[OFR2] Sr2HfSe4 (I4/mmm, No. 139): mean electron effective mass = 0.22 m_e